Simulation summary

Compound  Space group  Theory  Result
CaFeNiP2  I-4m2  r²SCAN  shear modulus 62 GPa; Young's modulus 144 GPa
LaAuSn  P6_3mc  r²SCAN  bulk modulus 73 GPa
CuCF6  P21  r²SCAN+rVV10  largest atomic moment 0.73 μB; magnetisation 0.00 T; lead of parallel spins over the best other order -25 meV per magnetic atom
Nb3InBi  P4/nmm  r²SCAN+rVV10  volume 21.4 Å³ per atom
LuTi3Nb2Mn12  Cm  r²SCAN  formation energy -0.04 eV per atom
Pd5Te4  I4/m  r²SCAN+rVV10  magnetic moment 0.00 μB per atom
ScZr2SiP2S12Cl  P-1  r²SCAN+rVV10  bulk modulus 18 GPa
TaNbS  P4/nmm  r²SCAN+rVV10  volume 16.9 Å³ per atom